First-principles data

A C atom (in C2H3O2; bonded to 2 O and C) of reacted acetic acid (split into C2H3O2 (on Zr) and H (on O)) on hydroxylated monoclinic ZrO2(001), with 7.5 bridging OH per nm² (coverage 0.93 per nm²) was studied in r²SCAN ΔSCF on r²SCAN+rVV10 geometries (remark: its lab check passed, but had no case like this; other products may be lower; less sure, as electrons probably drifted into a level that the hole pulls down), where its binding energy Eb of the carbon 1s level with respect to the vacuum level of the surface without adsorbates (calibrated to one measured line) equals 293.48 eV. A C atom (bonded to H and C, and to Hf of the surface) of intact adsorbed C2H2 on hydroxylated m-HfO₂(-111) with terminal and bridging OH coverages of 2.3 and 2.3 nm⁻² (areal coverage of 0.76 per square nanometer) was studied in PBEsol ΔSCF on r²SCAN+rVV10 geometries (remark: its lab check passed, but had no case like this; a bond of the surface opens), where its binding energy Eb of the carbon 1s level with respect to the vacuum level of the surface without adsorbates (calibrated to one measured line) equals 287.83 eV. A surface C atom (bonded to 3 H, and to C of the adsorbate; 1.2 Å above the adsorbate-free surface's top heavy atom) beside reacted acetone (turned into C4H9O (with CH3 from the slab, on Si)) on amorphous SiO₂ bearing 2.1 trimethylsiloxy (OSiMe3) groups and 2.1 OH per nm² (areal coverage of 0.69 per square nanometer) was studied in r²SCAN ΔSCF on r²SCAN+rVV10 geometries (remark: its lab check passed, but had no case like this; one small patch, and a learned potential made the glass; the surface is metastable, as it has a lower form; other products may be lower), where its binding energy Eb of the carbon 1s level with respect to the vacuum level of the surface without adsorbates (calibrated to one measured line) equals 289.50 eV. Within r²SCAN ΔSCF on r²SCAN+rVV10 geometries, a C atom (bonded to O and Mo; C-O 1.15 Å, C-Mo 1.98 Å; one of 3 alike) of intact adsorbed Mo(CO)6 on pristine (0001) facet of β-phase Si₃N₄ (areal coverage of 0.67 per square nanometer) (remark: its lab check passed, but had no case like this; the surface is metastable, as it has a lower form; at best metastable, as a reacted form is lower) is found to have a binding energy Eb of the carbon 1s level with respect to the vacuum level of the surface without adsorbates (calibrated to one measured line) of 292.42 eV.